Calculations on gamma''-NbNi<sub>3</sub> with r2SCAN, from the optical spectrum yield an ω<sub>p</sub>,intra of 4.23 eV. With r2SCAN, we obtain for Sc<sub>7</sub>C<sub>2</sub>Cl<sub>10</sub> (space group C2/m, #12) a net magnetization of 0.0 Bohr magnetons per atom.